First-principles data

[PBEsol] B2 PdCu (Pm-3m), (110) surface, 6.3 Å film: surface energy = 1.78 J/m^2
[r2SCAN] PtNiGeSi (P21/m), (010) surface, 3.5 Å film: electron work function = 4.61 eV